{"compound": "Co grain-boundary diffusion in the (10-11)[1-210] symmetric tilt GB of HCP Ru", "method": "r²SCAN", "remark": "this method missed its lab check", "ΔE_sub of Co relative to the most stable Co state there [eV]": 0.00, "energy of the Co_Ru–V_Ru pair relative to the most stable Co state there [eV]": 2.01, "energy penalty for Co as an interstitial or interstitialcy relative to its most stable state there [eV]": 4.00}